Simulation summary

At the DFT-r2SCAN level, Gd₂CuZnAs₂O₂ (space group #115) shows a maximum arsenic nuclear quadrupole resonance (NQR) frequency of 35.1 MHz.